DFT results

Q: What does DFT-r2SCAN give for Al<sub>2</sub>Ir<sub>3</sub>Ti (#123)?
A: The interband ε<sub>2</sub> at 3 eV is 15 and the interband ε<sub>2</sub> at 5 eV is 11.